Calculated properties

Q: What does HSE06 give for a (001) slab of Ta10W (C2/m) (film 12.3 angstroms in thickness)?
A: The work function is 3.88 eV.

Q: What does SCAN+rVV10 give for a (001) slab of RhAsP (P21/c) (film 11.0 angstroms in thickness)?
A: The work function is 5.04 eV.

Task: estimate the SOGGA result for a (010) slab of YPt2In (P21/m) (film 4.4 angstroms in thickness).
Answer: work function 3.82 eV

Task: estimate the r²SCAN result for a 2D form of NbCoTe2 (Cmce) (1-layer).
Answer: work function 4.53 eV

Task: estimate the r²SCAN result for a (11-20) film of NiCuAl3 (about 8 Å thick, with In for the outermost Al).
Answer: work function 4.25 eV

Task: estimate the r²SCAN result for a (11-20) slab of YNi2Cu (R-3m) (film 6.1 angstroms in thickness).
Answer: work function 4.11 eV

Task: estimate the r²SCAN result for a (10-10) slab of Sc2Fe3Cu (P63/mmc) (film 4.2 angstroms in thickness).
Answer: work function 3.22 eV

Experiment gives Ag (Fm-3m) a work function of 4.3 eV (bulk).
Q: What does BLYP give for a (10-11) slab of hcp elemental silver (film 4.4 angstroms in thickness)?
A: The work function is 4.18 eV.

Q: What does PBEsol give for a (100) slab of Nb6WRh (I4/mmm) (film 4.6 angstroms in thickness)?
A: The work function is 4.40 eV.

Task: estimate the HSE12s result for a (110) slab of CoPtNi2Al2 (P4mm) (film 8.0 angstroms in thickness) (remark: doubtful).
Answer: work function 4.72 eV

Task: estimate the HSE06 result for a (100) slab of ScGeO (P4/nmm) (film 9.2 angstroms in thickness).
Answer: work function 3.59 eV

Task: estimate the HSE06 result for a (11-20) slab of AgCu6 (R-3) (film 3.4 angstroms in thickness) (remark: doubtful).
Answer: work function 4.49 eV

Task: estimate the r²SCAN result for the (010) surface of Ti4TaRu (C2/m) (4.5 Å film).
Answer: work function 4.26 eV

Q: What does PBEsol give for the (110) surface of PdNiIn2 (Fm-3m) (9.0 Å film)?
A: The work function is 4.57 eV.

Q: What does r²SCAN give for a (100) slab of Mo3CrC4 (Imm2) (film 4.3 angstroms in thickness)?
A: The work function is 4.25 eV.

Task: estimate the PBEsol result for the (010) surface of Nb2CuSi2 (Immm) (12.9 Å film).
Answer: work function 4.51 eV

Task: estimate the r²SCAN result for a (110) slab of SnCdSe2 (P4/mmm) (film 5.8 angstroms in thickness) (remark: doubtful).
Answer: work function 4.15 eV

Q: What does MS1 give for a (001) slab of Ca2AgIn (Pmma) (film 10.5 angstroms in thickness)?
A: The work function is 3.34 eV.

Q: What does WC give for Bi substituting for Te (site 1 of 3) in a sheet of WMoSeTe3 (1 in 18) (remark: doubtful)?
A: The work function is 5.08 eV.

Q: What does r²SCAN give for the (10-10) surface of Y3RhGa3Sn2 (P-62m) (12.4 Å film)?
A: The work function is 3.40 eV.

Task: estimate the HSE06 result for a (10-10) film of MgZrAl (about 14 Å thick (on the ordered crystal's own axes), with In for the outermost Al).
Answer: work function 4.02 eV

Q: What does HISS give for a (110) slab of Nb2WCrC2 (P4mm) (film 8.9 angstroms in thickness)?
A: The work function is 4.48 eV.

Task: estimate the r2SCAN+D3(BJ)-ATM result for a (10-10) slab of Mg4Pd2Ag3 (P-3m1) (film 3.9 angstroms in thickness) (remark: doubtful).
Answer: work function 3.61 eV

Q: What does PBEsol give for a film, in (0001) orientation, of Mn3Fe (film thickness ca. 12 Å, {0001} surface in the underlying hexagonal setting, Ni substitution at the outermost Fe positions)?
A: The work function is 5.05 eV.